reaction of H$_2$O$_2$ with Si(OH)F-Si in aqueous solution (Si-Si bond oxidation, (100)-like edge of a Si10 cage cluster capped with H), with 3 extra water molecules treated explicitly, 1 mol L⁻¹ etchant, oxidation via a multistep mechanism
functional: ωB97M-V/SMD//B3LYP-D4
remark: this method missed its lab check
Gibbs free energy barrier at 25 °C (largest rise from the reactants or any preceding minimum): 69.1 kJ mol⁻¹
log10 k (Eyring, per bond, k in s⁻¹, 25 °C, 1 M etchant): 0.7
base-10 logarithm of the second-order rate constant per bond in L/(mol·s) from the Eyring equation at 25 °C and infinite dilution: 0.7

AlI$_3$* + CoCl$_2$* -> AlClI$_3$* + CoCl* on Al/Co-terminated CoAl (110)
functional: harmonic transition-state theory on optB88-vdW//rev-vdW-DF2
remark: the same calculation in rev-vdW-DF2 missed its lab check on barriers; an adsorbate has partly split; close to its periodic image, so may depend on the cell's size; only an estimate, as no saddle converged
log10 of the forward reaction rate per site in s⁻¹ at unit coverages and 200 °C: 8.6
log10 of the forward reaction rate per site in s⁻¹ at unit coverages and 300 °C: 9.5
log10 of the forward reaction rate per site in s⁻¹ at unit coverages and 400 °C: 10.1